Simulation summary

According to r2SCAN+rVV10, Y2Zr3Ge4 in Pnma has a bulk modulus B<sub>0</sub> of 107 GPa.
According to r2SCAN, trigonal Ag<sub>3</sub>La<sub>2</sub>Ca<sub>3</sub>SbF<sub>18</sub> in P3 has a bulk modulus B<sub>0</sub> of 74 GPa.